Simulation summary

baddeleyite (O2Zr), C incorporated on the O sublattice neighboring Sc incorporated on the Zr sublattice, charge +1, spin 1, on the O site with 3 Zr at a mean 2.09 Å, about C1 symmetry, nucleus: Zr with 6 O at 2.04 to 2.33 Å and 1 C at 2.46 Å, 2.46 Å from the atom with the most spin / PBEsol on HSE06 geometries (remark: the isotropic part lacks core polarization) / ⁹¹Zr anisotropic hyperfine coupling constant b (A∥ = a + 2b) -5.32 MHz